Crystal  System  Functional  Remark  Segregation energy at the most stable site, relative to a substitutional site in bulk TiSi2 (negative = favorable segregation) [eV]
Al substitution for Ti at the (011) TB of C54 TiSi2  one solute atom per 1.13 nm², with a the shortest axis and c the longest  RPBE  not checked against measurements  -0.49